{"compound": "Ca₃Au₆Si₅Ge", "space_group": "Fmm2", "method": "LDA", "remark": "doubtful: it includes the strain energy of another functional's geometry", "ΔH_mix relative to CaAu₂Ge₂ (I4/mmm) and CaAu₂Si₂ (I4/mmm) [meV per atom]": -0.993}